According to r2SCAN+rVV10 with PBEsol's Born charges and ε∞, (Mg, La) co-substituted perovskite SrZrO3 (1 Mg on Zr sites and 2 La on Sr sites per 8 formula units) (lowest arrangement found, stress-free, space group P1, pseudocubic axes a ≤ b ≤ c, single domain at 0 K and fixed strain) (remark: this method missed its lab check; the cell is polar, so this may be a frozen ferroelectric's response) has a mean static permittivity of 31.4, a static permittivity along a of 32.1, a static permittivity along b of 31.3 and a static permittivity along c of 31.0. At the DFT (PBEsol) level, the band of the Ga-N stretch of N bonded to three Ga and Hf (one mode per cell) at the reacting site after the step Hf(NMe2)4 → Hf(NMe2)3* + NMe2* on bare GaN(10-10) (1.0 nm² cell) (remark: not checked against measurements; the product may have lower forms) shows an infrared intensity (per cell, field normal to the surface) of 44 km/mol.